crystal & space group & system & theory & remark & activation energy for V-vacancy-mediated diffusion at equilibrium under V-rich conditions, referenced to the most stable site [eV] & activation energy for V-vacancy-mediated diffusion at equilibrium under N-rich conditions, referenced to the most stable site [eV] \\
\hline
hexagonal VN (vanadium nitride) & P-6m2, No. 187 & Nb impurity, chemical potentials bounded by the elemental phases or spontaneous vacancy formation, competing compounds not considered & optB86b-vdW on r2SCAN geometries & the same calculation in r2SCAN missed its lab check & 7.07 & 4.34 \\